At the r²SCAN level, an O atom (bonded to 1 In, 2 Ga and 1 Zn; 3.37 Å from the defect) at interstitial H (charge +1; as a hydroxyl; nearest metals Ga at 2.5 Å, Zn at 2.5 Å, Zn at 2.9 Å, In at 3.1 Å and In at 3.4 Å) in underdense amorphous InGaZnO₄ of density 5.24 g/cm³ (remark: not checked against measurements; a learned potential made the glass; without the cell's charged background, about 0.2 eV higher per unit of positive charge; with the core hole its sign may differ) shows an initial-state O 1s core-level binding energy shift relative to the O average in the defect-free film of -0.01 eV and an O 1s binding energy shift in the initial-state approximation, relative to the same atom without the defect of 0.02 eV.